First-principles data

rhombohedral Fe2Ir3 (No. 166) by r²SCAN → reflectance (450 nm) 63 %, reflectance (550 nm) 68 %, reflectance (633 nm) 72 %, reflectance (650 nm) 72 %
wurtzite BeSe (P63mc) by r²SCAN → mean Bader charge (Be) 1.64 e, mean Bader charge (Se) -1.64 e
CsScSnI6 (P312) by r2SCAN+rVV10 shifted to the HSE06 gap → refractive index at long wavelengths 2.08, electronic permittivity 4.33, refractive index at 589 nm 2.24, birefringence at long wavelengths 0.117, birefringence at 589 nm 0.212, Abbe number 6.3
monoclinic Rb2MgBr4 (No. 11) by HSE06 → calculated least direct gap 5.31 eV, calculated band gap with spin-orbit coupling 5.24 eV
rhombohedral Na4BiIn3O8 (No. 166) by r²SCAN → energy above hull 49 meV/atom, cohesive energy 4.01 eV/atom, density 6.15 g/cm³, formation energy with spin-orbit coupling -1.699 eV/atom
La2MgTiO6 (C2/m) by HSE06 → calculated least direct gap 5.00 eV, calculated band gap with spin-orbit coupling 4.97 eV
tetragonal Cu2MnGaS4 (No. 121) by r²SCAN → colour CIELAB (L*) 48, colour CIELAB (a*) -1, colour CIELAB (b*) -12, colour CIELAB (C*) 12
tetragonal Ge5SbTe4 (No. 139) by r2SCAN+rVV10 → formation energy 0.03 eV/atom
C10H9Cl2NO3 (P-1) by r2SCAN+rVV10 → volume 10.3 Å³/atom
monoclinic C2H10Ce2F10N2 (No. 15) by r2SCAN+rVV10 → field gradient Vzz (N) 2.46 ×10²¹ V/m², field gradient's asymmetry (N) 0.19, quadrupole coupling size (N) 1.22 MHz, highest NQR line (N) 0.970 MHz, field gradient Vzz (Ce) -9.10 ×10²¹ V/m², field gradient's asymmetry (Ce) 0.98
triclinic C15H19AuClN3O (No. 2) by r2SCAN+rVV10 → mean Bader charge (N) -1.00 e, mean Bader charge (H) 0.07 e, mean Bader charge (Au) 0.24 e, mean Bader charge (C) 0.21 e, mean Bader charge (O) -1.18 e, mean Bader charge (Cl) -0.57 e
hexagonal BaCuBi (No. 187) by r2SCAN+rVV10 → permittivity at 633 nm (ε1) -0.16, permittivity at 633 nm (ε2) 24